First-principles data

compound; functional; remark; bond dissociation energy at 0 K [eV]
O atom loss from gaseous WO2F to form WOF; B2GP-PLYP-D3(BJ)//ωB97X-D3(BJ); not checked against measurements; 7.32